Computed values

Formula  Space group  Case  Method  Remark  Result
InGaZnO4 (amorphous, surface OH: 6.9 nm⁻²)  -  band of the Ga-O stretch of O bonded to Ga and Mo (mixed with the Mo-O stretch of O bonded to Ga and Mo; one mode per cell) at the reacting site after the step O-MoO2Cl* + H2O → O-MoO2(OH)* + HCl (earlier: MoO2Cl2 binds at O-H and loses Cl as HCl), 1.2 nm² cell  GGA-PBEsol  one small patch, and a learned potential made the glass; the product may have lower forms  d_avg of the bonds involved in the stretching mode 1.841 Å
a-SiC:H (42 at.% H, Si40C44H60)  -  reaction Si-Si + HBr → Si-Br + H-Si of one molecule with one Si-Si bond, lowest found in a search over such bonds  r²SCAN on r²SCAN+rVV10 geometries  barely checked against measurements; the glass is a bond-switching model; probably about 0.2 eV too low, to judge by coupled cluster on molecules  reaction barrier measured from the free molecule and the empty glass 1.61 eV
one S atom on a suspended h-BN monolayer with an SW defect  -  the relaxed defect's two sides differ, and one is called the upper  transition-state theory on HSE06-D3(BJ) on r²SCAN+rVV10 geometries  not checked against measurements; bonds of the sheet break open; new bonds form within the sheet; leaves out a step that changes one of the sheet's bonds; the atom heals the defect; only between two bound sites, not for getting free; rough, by a factor of ten or more; no tunnelling  decadic log of the permeation rate constant (s⁻¹) from the landing site, approach from above, 25 °C -13.3; decadic log of the permeation rate constant (s⁻¹) from the landing site, approach from above, 400 °C 1.0
ZnTe (F-43m) with I on 3.12% of the Te sites (5.6×10²⁰ cm⁻³)  -  periodic array of neutral dopants, at the undoped r2SCAN+rVV10 lattice, no spin-orbit coupling  HSE06 on r²SCAN geometries  this method missed its lab check  theoretical change in Eg on adding as many electrons to the undoped host in jellium -0.017 eV
the gas-phase protolysis SiH2Cl2 + HBr → SiHBrCl2 + H2  -  -  PBE0-D3(BJ)//ωB97X-D3(BJ)  the same calculation in ωB97M-V missed its lab check on activation energies  enthalpy barrier at 298 K with respect to the free reactants on the singlet potential energy surface 130.5 kJ mol⁻¹
reaction Ti(N(CH3)2)3(Cp)* → Ti(N(CH3)2)3* + (Cp)* on Si-terminated C54-TiSi2(111) precovered with 8.8 Cl per nm²  -  1.82 nm² cell  harmonic transition-state theory on r²SCAN+rVV10//rev-vdW-DF2  the same calculation in rev-vdW-DF2 missed its lab check on clean surfaces' barriers; the surface itself rearranges; counts from the reactant's rearranged layer; may include a further rebuilding of the surface; a lower path may have been missed; may be too fast, as any rise to the separated fragments isn't counted  log10 of the reactive uptake coefficient at 300 °C, excluding site blocking by the layer -13.7
magnesium oxide (MgO)  -  Ga–H complex (Ga_Mg–H_i), charge 0, C3v symmetry  PBEsol at r²SCAN's lattice  -  d(H–Ga) at the defect 1.469 Å
HNMe2 adsorbed on Ge(111), with one H on each top Ge atom  -  coverage 0.80 per nm², intact  r²SCAN+rVV10  -  sum of the net atomic Bader charges over the adsorbate 0.00 e; adsorbate-induced shift of the vacuum level -0.28 eV
excess fluorine atom in a-Ru37Ta37N26  -  mean over cells  r²SCAN on a learned potential's geometries  a learned potential made the glass  mean jump length along the easiest percolating path 1.7 Å
(-111)-oriented monoclinic ZrO2 after surface hydroxylation (4.5 × 10¹⁴ OH/cm² in bridging sites)  -  C atom (in C2H7NOZr; bonded to 3 H and N; one of 2 alike) of the adsorbed product of the step (O)2Zr(NMe2)2* + H2O → (O)2Zr(NMe2)(OH)* + HNMe2 (earlier: Zr(NMe2)4 binds at O-H and loses NMe2 as HNMe2, then the grafted group loses NMe2 as HNMe2 to another O-H), coverage 0.75 per nm²  r²SCAN ΔSCF on r²SCAN+rVV10 geometries  not checked against measurements; the product may have lower forms  ΔEB(C 1s) referenced to the mean of 8 C atoms bonded to 3 H and N in gas-phase TDMAZ -1.18 eV; initial-state part of the C 1s shift (relative to C bonded to 3 H and N in gaseous Zr(NMe2)4, a mean over 8 such atoms) -0.15 eV; C 1s CLS, final-state part, vs. C bonded to 3 H and N in Zr(NMe2)4(g), 8-atom average of such atoms -1.03 eV
quartz (SiO2)  P3_221, no. 154  Ga–Mg complex (GaSi–MgSi), in its lowest form at each charge  DD-r²SCAN  the pair may not be bound; its two charges lie on unlike sites or axes; not checked against measurements  (-/2-) thermodynamic transition level above the valence band edge 4.79 eV
zinc-blende SiGe  F-43m  B on Ge's site next to a vacancy of Si, an ordered alloy, charge -1, C3v symmetry, local vibrational mode: the 3rd highest of 3, 2-fold degenerate, in a phonon gap  r²SCAN  its lab check passed, but had no case like this; the ground state's spin is unsure; a nearby empty level may soften the modes too much; another spin is lower in r2SCAN  isotopic shift Δν in the harmonic approximation (¹⁰B relative to ¹¹B at the B atom of the defect) 1.4 cm^-1
C_O+H near the a-SiO2/a-InGaZnO4 interface (model 2)  -  3.7 Å into the amorphous InGaZnO4 from interface 1  r²SCAN  one site in one model; includes a wider rearrangement of the stack; an unsure charge correction; the passivant doesn't stay bonded at the defect; its depth differs with its charge; not checked against measurements  energy required to remove the H atom to a free atom, with the Fermi level at the VBM of amorphous InGaZnO4 3.83 eV; E_bind of H (isolated-atom reference, positive = stable against loss of the atom), EF at mid-gap of amorphous InGaZnO4 3.07 eV; energy gain on capture of a free H atom (positive if bound), Fermi level at the a-InGaZnO4 conduction band minimum 2.32 eV
free-standing (101) slab of polar orthorhombic (Pca21) Hf0.5Zr0.5O2 with 8 cation layers  -  polar axis c, Hf and Zr in alternate planes, with 1 HF taken up on each face per 37 Å² cell  LDA on r²SCAN+rVV10 geometries  not checked against measurements; includes the effect of the field from its faces' net charge; the bare film is only metastable; it may have no barrier to the lower form; only metastable  binding energy per adsorbed HF relative to the pristine film (negative for favorable binding) -2.983 eV
amorphous Ga-Zn-O with Ga:Zn = 2:1  -  O atom (bonded to 3 Ga and 1 Zn; to 2 Ga and 1 Zn without the defect; 3.30 Å from the defect) at interstitial H (charge -1; as H on metal; nearest metals Zn at 1.6 Å, Ga at 1.9 Å, Ga at 2.9 Å, Ga at 2.9 Å and Ga at 3.0 Å)  r²SCAN  not checked against measurements; a learned potential made the glass; usually not the lowest form at this charge; without the cell's charged background, about 0.2 eV higher per unit of positive charge; with the core hole its sign may differ  initial-state O 1s core-level shift (CLS) from the mean O binding energy in the defect-free film -0.24 eV; initial-state contribution to the O 1s binding energy shift, referenced to the same atom with no defect present 0.05 eV
amorphous In-Ga-Zn oxide (In:Ga:Zn = 3:2:1)  -  O atom (neighbours Zn at 1.92 Å (which has 5 O), In at 2.14 Å (5 O), In at 2.28 Å (6 O), In at 2.44 Å (5 O)), defect-free, quenched sample 4, 1 eV broadening, energy scale calibrated to ZnO's measured peak  LAK with a full core hole on r²SCAN geometries  not checked against measurements; a learned potential made the glass  σ_peak (O K-edge absorption, 1st of 4 peaks) 1.06 Mb; maximum cross-section σ_max of O K-edge absorption peak 2 of 4 0.87 Mb; O K-edge XANES peak cross-section (peak 3 of 4) 0.50 Mb; O K-edge NEXAFS peak height (absolute cross section, 4th of 4 peaks) 0.37 Mb
isolated TiO2(101) slab of 6 cation layers cleaved from bulk anatase (I41/amd)  -  2×1 cell, bare, doped with 1 Si for Ti per 39 Å² cell, dopants in the second cation layer  r²SCAN+rVV10  not checked against measurements; the k-mesh can miss a band edge  dopant-side surface ionization potential 7.66 eV; IE (face away from the dopants) 7.67 eV; electron affinity of the surface near the dopants 5.04 eV; electron affinity of the far surface 5.04 eV; theoretical bandgap energy (counting any surface states) 2.63 eV
amorphous In-Zn-O with In:Zn = 5:1  -  In atom (bonded to 5 O at 2.12 to 2.22 Å), defect-free, quenched sample 4  r²SCAN with semicore states  such values missed their lab check, which had only other elements; a learned potential made the glass  ¹¹⁵In quadrupolar coupling constant C_Q 225 MHz
amorphous In-Ga oxide (In:Ga = 3:1)  -  In atom (neighbours O at 2.09, 2.14, 2.21, 2.24 and 2.28 Å; H at 1.84 Å; nearest metal Ga at 3.09 Å; 1.84 Å from the defect) at an O vacancy holding two H (charge 0; as two H on metals; the missing O was bonded to 3 In and 1 Ga; nearest metals In at 2.1 Å, Ga at 2.2 Å, In at 2.3 Å, In at 2.4 Å and In at 3.3 Å)  r²SCAN  not checked against measurements; a learned potential made the glass; with the core hole its sign may differ  initial-state In 1s core-level shift (CLS) from the mean In binding energy in the defect-free film -0.19 eV; initial-state contribution to the In 1s binding energy shift, referenced to the same atom with no defect present -0.16 eV
third transition state in the aqueous cleavage of the Si-O bond of Si(OH)F2-OSi(OH)3 (a cluster model of SiO2) by HF with H3PO4  -  3 further explicit waters, etchant at 1 mol/L, its parts already together, associative path; at this point: Si-O breaks  B3LYP-D4/C-PCM  -  interatomic distance r(Si-O) for the bond to the departing group 2.190 Å; imaginary frequency magnitude 124 cm^-1
wurtzite GaN co-doped with Li (8.33% of cation sites) and Zr (16.7% of cation sites)  -  stress-free, one quasi-random Ga36Zr8Li4N48 cell, uniform polarization reversal through the layered hexagonal structure  LDA  not checked against measurements  activation barrier for ferroelectric switching 247.1 meV per formula unit; end-point energy difference of the switching path (final minus initial) at fixed dopant arrangement 2.6 meV per formula unit; Ps = ΔP/2 along the c axis 123.0 μC cm⁻²
SiHCl3(a) → SiCl3(a) + H(a) on Si-terminated t-MoSi2(112) predosed to a coverage of 14.5 F atoms/nm²  -  1.24 nm² cell  rev-vdW-DF2  this method missed its lab check on clean surfaces' barriers; the layer has a lower arrangement that the search missed; the surface itself rearranges; the layer rearranges into a higher form than its reference, and a lower one may exist; may include a further rebuilding of the surface  transition-state level on the energy profile, with the gas-phase reactant as zero 1.25 eV; transition-state destabilisation relative to the clean surface, both energies referenced to the gas (positive = less stable) 1.15 eV
a shorted capacitor of polar (Pca21) Hf0.5Zr0.5O2 (001) between Ti-ended TiC(111) electrodes  -  8 cation planes thick, ordered alloy, rock-salt TiC strained to fit the film, abrupt single-domain model, polarization counted from cubic fluorite, polarized from bottom to top, with one O moved from the film's outermost layer into the electrode at the bottom interface, one per 79 Å², neutral cell, planes counted from the interface that the polarization points away from  r²SCAN+rVV10  not checked against measurements; an electrode reconstructed; the defect may be spread over several sites; the film became distorted at an interface  layer-averaged cation Bader charge (cation layer 7) 2.53 e; layer-averaged cation Bader charge (cation layer 8) 1.95 e
Ru(C2H4)F4(a) → RuF4(a) + C2H4(a), RuAl(110), Al/Ru termination  -  -  harmonic transition-state theory on RPBE//rev-vdW-DF2  only an estimate, as no saddle converged  log10 k_fwd (s⁻¹) at 200 °C 7.9; log10 k_fwd (s⁻¹) at 300 °C 8.9; log10 k_fwd (s⁻¹) at 400 °C 9.6; log10 kb (s⁻¹ per site, unit coverages) at 300 °C 6.3
bare GeO2(110) in the rutile structure  -  ordered monolayer of C6H6O (R-OH → RO* + H*, R = phenyl, H* on a surface anion), 3.74 molecules per nm², 2 per cell  BEEF-vdW on rev-vdW-DF2 geometries  not checked against measurements; sensitive to the slab's thickness  monolayer formation energy per molecule from the uncoated substrate and the vapor (negative values favorable) -0.98 eV
interstitial indium near the interface between amorphous HfO2 and the underlying amorphous In3GaZn2O8  -  0.5 Å into the amorphous HfO2 from interface 1, bonded to 5 O at charge +3, bonded to 5 O + 1 Zn at charge +1  TASK  one site in one model; one charge is only metastable; includes a wider rearrangement of the stack; the defect moves or rebonds away from this site; the same calculation in HSE06 missed its lab check  trap energy ET − EV for the +3/+2 transition, with respect to the a-In3GaZn2O8 valence band 2.55 eV
the reaction W(C2H5)Cl4* + H* → WCl4* + C2H6* on W(110)  -  -  r²SCAN+rVV10//rev-vdW-DF2  this method puts whole depositions too far uphill  ΔE_rxn (species adsorbed separately) 0.27 eV
gas-phase proton-transfer reaction SiH2I2 + (CH3)2NNH2 → SiH2INHN(CH3)2 + HI  -  -  transition-state theory with Eckart tunneling on r²SCAN-D4//ωB97X-D3(BJ)  the same calculation in ωB97M-V missed its lab check on rates  common logarithm of the high-pressure limiting rate coefficient in cm³ molecule⁻¹ s⁻¹ at 100 °C -14.9; common logarithm of the high-pressure limiting rate coefficient in cm³ molecule⁻¹ s⁻¹ at 200 °C -14.9; common logarithm of the high-pressure limiting rate coefficient in cm³ molecule⁻¹ s⁻¹ at 300 °C -14.9; common logarithm of the high-pressure limiting rate coefficient in cm³ molecule⁻¹ s⁻¹ at 400 °C -14.9
monoclinic HfO2  -  C–Cu complex (C_O–Cu_i), charge 0, spin 1/2, on the O site with 4 Hf at a mean 2.20 Å, about C1 symmetry, nucleus: O with 3 Hf at 2.05 to 2.14 Å, 2.9 Å from the atom with the most spin  PBEsol on HSE06 geometries  -  isotropic ¹⁷O hyperfine constant A_iso -6.73 MHz; anisotropic ¹⁷O hyperfine coupling constant b (A∥ = a + 2b) -4.18 MHz; quadrupolar coupling constant χ of oxygen-17 0.54 MHz; site spin magnetisation (Voronoi-cell integration) 0.029 electrons
amorphous HfO2 on an amorphous In2O3 substrate  -  O atom (bonded to 1 H at 1.03 Å and 3 In at 2.15 to 2.22 Å; bonded to the added H; 5.0 Å into the amorphous In2O3 from the interface) at N on O's site with added H (charge +6; 4.6 Å into the amorphous In2O3 from the interface) in a stack  HSE06 ΔSCF  atoms' shifts narrowly missed their lab check; one small model of the interface; includes a wider rearrangement of the stack; an unsure alignment; atoms move off their sites  ΔEB(O 1s) referenced to the average line position inside the a-In2O3 layer without the defect 1.16 eV
(001)-oriented CuCl2 surface  -  top Cu atom (originally bonded to 4 Cl) carrying 1 Me2amd (the surface has 1 Cl fewer; Me2amd = N,N'-dimethylacetamidinate), 1.67 nm² cell  r²SCAN+rVV10  a ligand is more a radical than an anion; a lower magnetic state may exist  Bader charge q of the copper atom 1.01 e; total Bader charge on the ligands -0.17 e; outward relaxation of the Cu atom 1.63 Å; shortest Cu–surface bond length 2.34 Å; number of remaining Cu–surface bonds 3
reaction of H3O⁺(aq) with the SiBN model cluster SiF3-NHBH2 that hydrolyzes the Si–N bond  -  3 further explicit waters, etchant at 1 mol/L, associative path  DLPNO-CCSD(T)/CBS//B3LYP-D4 plus ωB97M-V/SMD solvation  this method missed its lab check; probably too high, as the hydronium must stay beside the bond; ωB97M-V's Si-N barriers are far below those from measured etch rates  Gibbs energy of activation at 25 °C taken as the largest increase from the reactants or any preceding minimum 96.8 kJ mol⁻¹; log₁₀(k_TST/s⁻¹) per bond (25 °C, [etchant] = 1 M) -4.2